Calculated properties

With DFT (r2SCAN), we obtain for Ca$_{5}$NiPd$_{2}$N$_{2}$ (P4/mmm, no. 123) (remark: the magnetic order is undecided) a largest atomic moment of 0.67 μB, a magnetisation of 0.00 T, a size of the spin polarisation at Fermi level of 0.00 % and a lead of parallel spins over the best other order of -1 meV per magnetic atom.
Calculations on SrCoSb$_{2}$S$_{5}$ (P2$_{1}$, no. 4) with DFT (r2SCAN) yield a largest atomic moment of 2.33 μB, a magnetisation of 0.00 T and a lead of parallel spins over the best other order of -39 meV per magnetic atom.
Calculations on Ti3AuSb5 (P21/m) with r2SCAN+rVV10 (remark: the magnetic order is undecided) yield a largest atomic moment of 0.38 μB and a lead of parallel spins over the best other order of -1 meV per magnetic atom.
With DFT (r2SCAN), we obtain for Ca$_{5}$Ni$_{9}$ (R3m, no. 160) a largest atomic moment of 0.37 μB, a magnetisation of 0.08 T, a size of the spin polarisation at Fermi level of 38 % and a lead of parallel spins over the best other order of 5 meV per magnetic atom.